Simulation summary

| Compound | Symmetry | System | Theory | Remark | Average DOS within approximately ±0.4 eV of the Fermi level [states/eV per atom] |
|---|---|---|---|---|---|
| Mg4Pt2PdAu | R-3m | Cu-for-Pt substitution (Cu_Pt), 1-in-8 replacement | r²SCAN+SOC | - | 0.320 |
| IrTaSi | Pnma, no. 62 | Bi substitutional on Ir, substituted fraction x = 1/8 | DFT-LDA | - | 0.449 |
| VRu3 | Cmcm | - | DFT-LDA | - | 1.162 |
| Zr4CuGa | P4/mcc | - | r²SCAN+rVV10 | doubtful: the average over energy may be far from the value at the Fermi level itself, and can even change the other way | 1.131 |
| LaYRu2Si2 | P4mm | - | HSEsol | - | 0.491 |
| Mg8In | I4/mmm | neutral Mg vacancy defect (Vac_Mg) (next to 1 In and 11 Mg), 27-site supercell | r²SCAN+SOC | - | 0.397 |
| Y2Zr2N3 | P-1 | - | HISS | - | 0.294 |
| AuCu6Sn5 | P-6m2 | - | HSEsol | - | 0.304 |
| AgInSn2 | P4/mmm | Pb-for-Ag substitution (Pb_Ag), 1-in-9 replacement | DFT (PBEsol) | - | 0.404 |
| CaCoGa4 | Cmcm | - | TASK | - | 0.453 |
| AgSb3Te4 | I4/mmm | - | OFR2 | - | 0.477 |
| IrWO5 | Pm | N-for-O substitution (N_O) (next to 1 Ir and 1 W), 1-in-20 replacement | r2SCAN meta-GGA | - | 0.246 |
| Sr2Ca2Au | C2/m | - | DFT (PBEsol) | - | 1.078 |
| Ta5Mo3 | Pmm2 | - | TM | - | 0.906 |
| TaWS3Se | P1 | - | r2SCAN meta-GGA | - | 0.413 |
| ZrRuAl | P31m | Sn-for-Al substitution (Sn_Al), 1-in-9 replacement | r²SCAN+SOC | - | 0.629 |